DFT results

amorphous GaZnO_x (Ga/Zn = 2/1), Ga atom (with a share of the trapped electrons; neighbours O at 1.89, 1.91 and 1.92 Å; nearest metal Ga at 2.55 Å; 1.58 Å from the defect) at an O vacancy holding one H (charge -1; as H on metal; the missing O was bonded to 3 Ga; nearest metals Ga at 1.6 Å, Ga at 1.7 Å, Ga at 2.2 Å, Zn at 3.3 Å and Ga at 3.5 Å)
functional: LAK ΔSCF on r²SCAN geometries
remark: not checked against measurements; a learned potential made the glass; metals trap two of the electrons; without the cell's charged background, about 0.2 eV higher per unit of positive charge
core-level Ga 2p binding-energy shift (relative to its element's mean in the defect-free film): -0.44 eV

amorphous Ga-Zn oxide (Ga:Zn = 5:1), Ga atom (neighbours O at 1.79, 1.84, 1.84 and 1.89 Å; nearest metal Ga at 2.83 Å), defect-free, quenched sample 8
functional: HSE06 ΔSCF on r²SCAN geometries
remark: not checked against measurements; a learned potential made the glass
core-level Ga 2p binding-energy shift (relative to its element's mean in the defect-free film): -0.35 eV

a-In–Ga–Zn–O with cation ratio In:Ga:Zn = 2:1:2, Ga atom (with a share of the trapped electrons; neighbours O at 1.92, 1.94 and 1.97 Å; nearest metal Zn at 2.41 Å; 1.82 Å from the defect) at an O vacancy holding one H (charge -1; as H on metal; the missing O was bonded to 1 In, 1 Ga and 1 Zn; nearest metals Ga at 1.8 Å, Zn at 1.9 Å, Zn at 2.5 Å, In at 2.7 Å and Ga at 3.6 Å)
functional: HSE06 ΔSCF on r²SCAN geometries
remark: not checked against measurements; a learned potential made the glass; it may ionize in a larger cell; metals trap two of the electrons, and in HSE06 such forms are almost never as stable as charge +1; without the cell's charged background, about 0.2 eV higher per unit of positive charge
core-level Ga 2p binding-energy shift (relative to its element's mean in the defect-free film): -0.75 eV

amorphous Ga₂O₃ (a-Ga₂O₃), Ga atom (with a share of the trapped electrons; neighbours O at 1.92, 2.03, 2.10 and 2.14 Å; nearest metal Ga at 2.52 Å; 2.58 Å from the defect) at an O vacancy holding one H (charge -1; as H on metal; the missing O was bonded to 3 Ga; nearest metals Ga at 2.0 Å, Ga at 2.0 Å, Ga at 2.6 Å, Ga at 2.7 Å and Ga at 3.0 Å)
functional: HSE06 ΔSCF on r²SCAN geometries
remark: not checked against measurements; a learned potential made the glass; metals trap two of the electrons; without the cell's charged background, about 0.2 eV higher per unit of positive charge
core-level Ga 2p binding-energy shift (relative to its element's mean in the defect-free film): -0.35 eV

amorphous In-Ga-Zn oxide (In:Ga:Zn = 1:3:6), Ga atom (with a share of the trapped electrons; neighbours O at 1.86, 1.90, 1.99 and 2.11 Å; nearest metal In at 2.65 Å; 3.57 Å from the defect) at interstitial H (charge -1; as a hydroxyl; nearest metals Zn at 2.6 Å, Zn at 2.6 Å, Zn at 2.6 Å, Ga at 2.7 Å and Zn at 2.7 Å)
functional: HSE06 ΔSCF on r²SCAN geometries
remark: not checked against measurements; a learned potential made the glass; metals trap two of the electrons, and in HSE06 such forms are almost never as stable as charge +1; includes a lasting rearrangement of the glass; without the cell's charged background, about 0.2 eV higher per unit of positive charge
core-level Ga 2p binding-energy shift (relative to its element's mean in the defect-free film): -0.57 eV

a-In–Ga–Zn–O with cation ratio In:Ga:Zn = 2:3:1, Ga atom (neighbours O at 1.83, 1.90, 1.91 and 1.94 Å; H at 1.74 Å; nearest metal In at 3.08 Å; 1.74 Å from the defect) at an O vacancy holding one H (charge +1; as H on metal; the missing O was bonded to 2 In and 2 Ga; nearest metals In at 2.1 Å, Ga at 2.2 Å, Ga at 2.4 Å, In at 2.5 Å and Zn at 2.9 Å)
functional: HSE06 ΔSCF on r²SCAN geometries
remark: not checked against measurements; a learned potential made the glass; without the cell's charged background, about 0.2 eV higher per unit of positive charge
core-level Ga 2p binding-energy shift (relative to its element's mean in the defect-free film): -0.17 eV

SiO2 on the polar faces of GaN, Ga atom (bonded to 3 O at 1.76 to 2.05 Å and 1 N at 1.96 Å; 1.8 Å from the defect's centre; 1.4 Å into the amorphous SiO2 from the interface at the N face (000-1) of GaN) at an O vacancy (charge +2; 1.7 Å into the amorphous SiO2 from the interface at the N face (000-1) of GaN) in a stack
functional: r²SCAN ΔSCF on HSE06 geometries
remark: atoms' shifts narrowly missed their lab check; one small model of the interface; atoms move off their sites; includes this model's interface dipole
core-level Ga 2p binding-energy shift (relative to the mean line inside the GaN without the defect): 2.39 eV

Al₀.₂₅Ga₀.₇₅N grown pseudomorphically on GaN(0001), Ga atom (bonded to 4 N at 1.93 to 1.96 Å; 2.4 Å from the defect's centre; 3.5 Å into the GaN from the interface at the Ga face (0001) of GaN) at interstitial H (charge +1; 5.0 Å into the GaN from the interface at the Ga face (0001) of GaN) in a stack
functional: HSE06 ΔSCF
remark: atoms' shifts narrowly missed their lab check; one small model of the interface; the alloy is an ordered stand-in
core-level Ga 2p binding-energy shift (relative to the same atom without the defect): 0.42 eV